DFT results

Calculations on lanthanum-doped wurtzite AlN (33.3% of cation sites) ((0001) film at +2% biaxial strain, one quasi-random Al32La16N48 cell, single domain) with r2SCAN+rVV10 yield a clamped-ion piezoelectric constant e33 of -0.66 C/m², an internal-strain part of the piezoelectric constant e33 of 1.99 C/m² and a clamped-ion elastic constant C33 of 325 GPa.
Calculations on the polar Pca2₁ phase of ZrO2 with 6.25 cat.% Ga and 6.25 cat.% Nb (stress-free, one quasi-random Zr28Ga2Nb2O64 cell, single domain, axis 1 the long one and 3 along the polarization as counted from fluorite) with r2SCAN+rVV10 yield a clamped-ion piezoelectric constant e33 of 0.64 C/m², an internal-strain part of the piezoelectric constant e33 of -2.50 C/m² and a clamped-ion elastic constant C33 of 431 GPa.
Calculations on the polar Pca2₁ phase of ZrO2 with 3.12 cat.% Ca and 3.12 cat.% Mo (stress-free, one quasi-random Zr30CaMoO64 cell, single domain, axis 1 the long one and 3 along the polarization as counted from fluorite) with r2SCAN+rVV10 yield a clamped-ion piezoelectric constant e33 of 0.65 C/m², an internal-strain part of the piezoelectric constant e33 of -2.52 C/m² and a clamped-ion elastic constant C33 of 420 GPa.
Calculations on ferroelectric orthorhombic (Pca2_1) Hf0.5Zr0.5O2 with 3.12% uncompensated oxygen vacancies (per O site) ((001) film at +2% biaxial strain, one quasi-random Hf16Zr16O62 cell, single domain, axis 1 the long one and 3 along the polarization as counted from fluorite) with r2SCAN+rVV10 yield a clamped-ion piezoelectric constant e33 of 0.60 C/m², an internal-strain part of the piezoelectric constant e33 of -3.05 C/m² and a clamped-ion elastic constant C33 of 401 GPa.
With r2SCAN+rVV10, we obtain for gadolinium-doped wurtzite GaN (8.33% of cation sites) ((0001) film at -2% biaxial strain, one quasi-random Ga44Gd4N48 cell, single domain) a clamped-ion piezoelectric constant e33 of -0.97 C/m², an internal-strain part of the piezoelectric constant e33 of 1.67 C/m² and a clamped-ion elastic constant C33 of 452 GPa.
Calculations on wurtzite AlN with Lu on 16.7% of the cation sites ((0001) film at 0% biaxial strain, one quasi-random Al40Lu8N48 cell, single domain) with r2SCAN+rVV10 yield a clamped-ion piezoelectric constant e33 of -0.47 C/m², an internal-strain part of the piezoelectric constant e33 of 2.32 C/m² and a clamped-ion elastic constant C33 of 415 GPa.
Calculations on chromium-doped wurtzite AlN (16.7% of cation sites) (stress-free, one quasi-random Al40Cr8N48 cell, single domain) with r2SCAN+rVV10 (remark: the gap is narrow, which makes responses unsure) yield a clamped-ion piezoelectric constant e33 of -0.48 C/m², an internal-strain part of the piezoelectric constant e33 of 2.13 C/m² and a clamped-ion elastic constant C33 of 435 GPa.
With r2SCAN+rVV10, we obtain for Ca/Hf co-substituted wurtzite AlN with cation-site fractions of 16.7% Ca and 16.7% Hf ((0001) film at -2% biaxial strain, one quasi-random Al32Ca8Hf8N48 cell, single domain) a clamped-ion piezoelectric constant e33 of -0.61 C/m², an internal-strain part of the piezoelectric constant e33 of 1.92 C/m² and a clamped-ion elastic constant C33 of 400 GPa.
With r2SCAN+rVV10, we obtain for wurtzite AlN with Zn on 16.7% of the cation sites and Si on 16.7% of the cation sites ((0001) film at -2% biaxial strain, one quasi-random Al32Zn8Si8N48 cell, single domain) a clamped-ion piezoelectric constant e33 of -0.64 C/m², an internal-strain part of the piezoelectric constant e33 of 1.53 C/m² and a clamped-ion elastic constant C33 of 535 GPa.
With r2SCAN+rVV10, we obtain for wurtzite Al0.75Sc0.25N with Y on 16.7% of the cation sites ((0001) film at +2% biaxial strain, one quasi-random Al28Sc12Y8N48 cell, single domain) a clamped-ion piezoelectric constant e33 of -0.36 C/m², an internal-strain part of the piezoelectric constant e33 of 3.44 C/m² and a clamped-ion elastic constant C33 of 324 GPa.
With r2SCAN+rVV10, we obtain for polar orthorhombic (Pca21) ZrO2 with Er on 6.25% of the cation sites and compensating vacancies on 1.56% of the O sites ((001) film at -2% biaxial strain, one quasi-random Zr30Er2O63 cell, single domain, axis 1 the long one and 3 along the polarization as counted from fluorite) (remark: functionals disagree widely) a clamped-ion piezoelectric constant e33 of 0.65 C/m² and an internal-strain part of the piezoelectric constant e33 of -1.57 C/m².
Calculations on Hf0.5Zr0.5O2 (Pca2₁) doped with Ti at 6.25% of the cation sublattice ((001) film at -2% biaxial strain, one quasi-random Hf15Zr15Ti2O64 cell, single domain, axis 1 the long one and 3 along the polarization as counted from fluorite) with r2SCAN+rVV10 yield a clamped-ion piezoelectric constant e33 of 0.69 C/m², an internal-strain part of the piezoelectric constant e33 of -1.56 C/m² and a clamped-ion elastic constant C33 of 453 GPa.
Calculations on polar orthorhombic (Pca21) Hf0.5Zr0.5O2 with Mg on 3.12% of the cation sites and compensating vacancies on 1.56% of the O sites ((111) film at -3% biaxial strain, one quasi-random Zr16Hf15MgO63 cell, single domain, axis 1 the long one and 3 along the polarization as counted from fluorite) with r2SCAN+rVV10 yield a clamped-ion piezoelectric constant e33 of 0.60 C/m², an internal-strain part of the piezoelectric constant e33 of -2.84 C/m² and a clamped-ion elastic constant C33 of 467 GPa.
With r2SCAN+rVV10, we obtain for Mg/Hf co-substituted wurtzite AlN with cation-site fractions of 4.17% Mg and 4.17% Hf (stress-free, one quasi-random Al44Mg2Hf2N48 cell, single domain) a clamped-ion piezoelectric constant e33 of -0.44 C/m², an internal-strain part of the piezoelectric constant e33 of 2.14 C/m² and a clamped-ion elastic constant C33 of 452 GPa.
With r2SCAN+rVV10, we obtain for Mg/Sn co-substituted wurtzite AlN with cation-site fractions of 12.5% Mg and 12.5% Sn (stress-free, one quasi-random Al36Mg6Sn6N48 cell, single domain) a clamped-ion piezoelectric constant e33 of -0.41 C/m², an internal-strain part of the piezoelectric constant e33 of 2.04 C/m² and a clamped-ion elastic constant C33 of 429 GPa.
Calculations on polar orthorhombic (Pca21) HfO2 with Ba on 6.25% of the cation sites and compensating vacancies on 3.12% of the O sites ((001) film at 0% biaxial strain, one quasi-random Hf30Ba2O62 cell, single domain, axis 1 the long one and 3 along the polarization as counted from fluorite) with r2SCAN+rVV10 yield a clamped-ion piezoelectric constant e33 of 0.53 C/m², an internal-strain part of the piezoelectric constant e33 of -2.01 C/m² and a clamped-ion elastic constant C33 of 420 GPa.